Computed values

At the HSE06 hybrid DFT level, BaSrSn<sub>2</sub>N<sub>4</sub> (space group I-4) (ε = +1% along [110], all other strain components zero) shows a calculated energy gap of 2.21 eV.
According to optB88-vdW, MgPt2In (space group I4/mmm) (-1.5% biaxial strain in the (001) plane) has a calculated energy gap of 0.00 eV.
According to RS-DDH, CsBrF<sub>2</sub> (space group R-3m) (biaxial ε<sub>∥</sub> = +0.75%, (0001) plane) has a calculated energy gap of 6.78 eV.
At the DD-RSH-CAM level, BaCaAg<sub>2</sub>Te<sub>2</sub>F<sub>2</sub> (space group P4mm) (at a pressure of 2 GPa) shows a calculated energy gap of 2.78 eV.
At the HSE06 hybrid DFT level, Mg2SnSe4 (space group I-42m) shows a calculated energy gap of 2.74 eV.
At the HSE06 hybrid DFT level, half-Heusler ZrRuTe (+2.4% [111] uniaxial strain) shows a calculated energy gap of 1.76 eV.
At the optB88-vdW level, Ba<sub>2</sub>GaTaO<sub>6</sub> (space group Fm-3m) shows a calculated energy gap of 4.02 eV.
According to LAK, Sc<sub>2</sub>InN<sub>3</sub> (space group P-3m1) (under biaxial strain of -3.6% in the (0001) plane, other dimensions fixed) has a calculated energy gap of 1.42 eV.